Q: What does DD-PBE0 on HSE06 geometries give for zirconium-site technetium in monoclinic zirconia (charge 0, spin 3/2, about C1 symmetry, nucleus: O with 3 Zr at 2.08 to 2.16 Å, 2.77 Å from the atom with the most spin)?
A: The isotropic hyperfine parameter a for ¹⁷O is -6.00 MHz, the axial component of the ¹⁷O hyperfine tensor, (A∥ − A_iso)/2 is -1.74 MHz, the ¹⁷O CQ is 1.66 MHz and the net spin within the atom's Voronoi cell is 0.034 electrons.

Q: What does DD-PBE0 on HSE06 geometries give for In on Hf's site next to Ti on Hf's site in monoclinic HfO2 (P21/c) (charge 0, spin 1/2, about C1 symmetry, nucleus: O with 1 Ti at 1.89 Å and 2 Hf at 2.15 to 2.19 Å, 2.59 Å from the atom with the most spin) (remark: a lower, rearranged state exists)?
A: The isotropic hyperfine parameter a for ¹⁷O is -14.4 MHz, the axial component of the ¹⁷O hyperfine tensor, (A∥ − A_iso)/2 is -13.6 MHz, the ¹⁷O CQ is -2.03 MHz and the net spin within the atom's Voronoi cell is 0.081 electrons.